Calculated properties

[PBEsol] tetragonal FeNiAs in P4/nmm: V/N = 12.2 Å³/atom
[r2SCAN+rVV10] orthorhombic Sr2MoO5 in P2_12_12_1: V/N = 14.9 Å³/atom
[r2SCAN] orthorhombic Li2NbO3 in Immm: V/N = 9.1 Å³/atom
[r2SCAN] Ba2AgAu6 in P2/m: formation enthalpy = -0.55 eV/atom